Calculated properties

| compound | space group | case | functional | remark | relative DMFT spectral weight of the magnetic ions at the poorer gap edge (taken as 0 for no gap or a gap set by a wide band) [%] |
|---|---|---|---|---|---|
| orthorhombic CaVO3 | Pnma | double counting: following, kelvin: 600 | r²SCAN+DMFT at 600 K | - | 0.00 |
| Dy2MnO6Tc | No. 14 | double counting: following, kelvin: 600 | PBEsol+DMFT at 600 K | 4f levels left out | 64 |
| Al3Fe4Si | No. 123 | double counting: fixed, kelvin: 600 | r²SCAN+DMFT at 600 K with a fixed double counting | - | 0.00 |
| NiO | Fm-3m | double counting: following, kelvin: 600 | r²SCAN+DMFT at 600 K | - | 0.00 |
| Sr2NbO4 | I4/mmm | double counting: following, kelvin: 600 | r²SCAN+DMFT at 600 K | - | 0.00 |
| cubic perovskite BaMoO3 | - | double counting: following, kelvin: 600 | r²SCAN+DMFT at 600 K | - | 0.00 |
| Cu2NiO3 | No. 59 | double counting: following, kelvin: 600 | r²SCAN+DMFT at 600 K | - | 53 |